cubic barium stannate
functional: derived from AFQMC on cohesion (with the RPA's size correction)
correlation part of the cohesive energy: 2.15 eV per atom

layered α-lithium aluminate
functional: derived from AFQMC on cohesion (with the RPA's size correction)
correlation part of the cohesive energy: 1.71 eV per atom

SrMg2(PO4)2 in #147
functional: derived from AFQMC on cohesion (with the RPA's size correction)
correlation part of the cohesive energy: 1.80 eV per atom

Sr3GeN3 in R-3
functional: derived from AFQMC on cohesion (with the RPA's size correction)
correlation part of the cohesive energy: 2.14 eV per atom

HgCdSeS in R3m
functional: derived from AFQMC on cohesion (with the RPA's size correction)
correlation part of the cohesive energy: 1.14 eV per atom

Li2SiO3 in Cmc21
functional: derived from AFQMC on cohesion (with the RPA's size correction)
correlation part of the cohesive energy: 1.65 eV per atom

alpha-Sr3(PO4)2 in R-3m
functional: derived from AFQMC on cohesion (with the RPA's size correction)
correlation part of the cohesive energy: 1.96 eV per atom

LiZn2InSe4 in #121
functional: derived from AFQMC on cohesion (with the RPA's size correction)
correlation part of the cohesive energy: 1.17 eV per atom

CuCd2InSe4 in #121
functional: derived from AFQMC on cohesion (with the RPA's size correction)
correlation part of the cohesive energy: 1.33 eV per atom

anticotunnite lithium oxide
functional: derived from AFQMC on cohesion (with the RPA's size correction)
correlation part of the cohesive energy: 1.41 eV per atom

Mg2O(SO4) in C2/m
functional: derived from AFQMC on cohesion (with the RPA's size correction)
correlation part of the cohesive energy: 1.82 eV per atom

Cu2InBS4 in #82
functional: derived from AFQMC on cohesion (with the RPA's size correction)
correlation part of the cohesive energy: 1.81 eV per atom